Simulation summary

According to DFT-r2SCAN, Gd3LuAs4 (space group Pm-3m) has a bulk elastic modulus of 80 GPa.

At the DFT-r2SCAN level, tetragonal As$_4$BaCsFe$_4$ (space group P4/mmm) shows an E$_{form}$ of -0.52 eV per atom.

According to r2SCAN+rVV10, orthorhombic AcSbTe (space group Pnma) has an average volume per atom of 34.1 Å³/atom.

At the DFT-HSE06 level, rhombohedral InNaSe$_4$Zn$_2$ (space group R$\bar{3}$m) shows a calculated smallest direct gap of 2.20 eV.

At the DFT-r2SCAN level, tetragonal Mn$_2$SbTeTl (space group I4$_1$md) shows a calculated smallest direct gap of 1.15 eV.

According to DFT-r2SCAN, triclinic ordered Na$_{0.5}$Li$_{0.5}$N$_3$ (space group P$\bar{1}$) has an E$_{form}$ of -0.14 eV per atom.

According to DFT-r2SCAN, tetragonal In$_2$MgTe$_4$ (space group I$\bar{4}$) has an E$_{form}$ of -0.64 eV per atom.

At the DFT-r2SCAN level, tetragonal Os$_4$Si$_4$Sr (space group P4$_2$/nmc) shows a D$_{calc}$ of 11.10 g/cm3, a cohesive energy of 6.23 eV per atom and a D(E$_F$) of 0.55 per eV per atom.